DFT results

Formula & System & Functional & Remark & Base-10 logarithm of the uptake rate on Mo(110) relative to SiO$_{2}$ at 150 °C & Base-10 logarithm of the uptake rate on Mo(110) relative to SiO$_{2}$ at 250 °C \\
\hline
bare Mo(110) surface relative to amorphous SiO$_{2}$ with 4.1 OH nm⁻² & initial uptake of trimethylgallium after the inhibitor aniline (100 Pa; a layer with a one-molecule gap in each cell wherever it stays), precursor gas at 10 Pa & transition-state theory on optB88-vdW//r²SCAN+rVV10 (no better than guessing on published processes) & r2SCAN+rVV10 missed its lab check on sticking probabilities; first steps on ideal surfaces, not a film's selectivity; one patch of a glass that a learned potential made; the slab has a lower form; this approach missed its lab check on selectivity; uptake on Mo(110) may be too high & 0.1 & 0.7 \\